| Compound | System | Theory | Remark | ⁶⁷Zn C_Q [MHz] |
|---|---|---|---|---|
| a-InGaZnO₄ obtained at a quenching rate of 3 K ps⁻¹ | Zn atom (bonded to 5 O; 3.43 Å from the defect) at an O vacancy (charge 0; the missing O was bonded to 2 In and 1 Ga; nearest metals Ga at 1.6 Å, In at 1.8 Å, In at 2.4 Å, Ga at 3.3 Å and Zn at 3.4 Å) | HSE06 on r2SCAN geometries | such values missed their lab check; a learned potential made the glass | -21.6 |